Computed values

When Sc2Cr4O9 in Pbam is calculated with PBE+U, the total magnetic moment per atom is 0.00 Bohr magnetons per atom. We ran r2SCAN on RuCo4Ni2 in Cm and found that its total magnetic moment per atom is 1.31 Bohr magnetons per atom. We ran PBEsol on Mo4FeSe8 in F-43m and found that its total magnetic moment per atom is 0.27 Bohr magnetons per atom. When Ti6VSiC4 in P-6m2 is calculated with LDA, the total magnetic moment per atom is 0.05 Bohr magnetons per atom.